{"compound": "Ga8As5N3", "space_group": "I4/mmm", "method": "DFT-HSE06", "remark": "doubtful: it includes the strain energy of another functional's geometry", "energy of mixing from GaN and GaAs in the Fm-3m structure [meV/atom]": 464.9}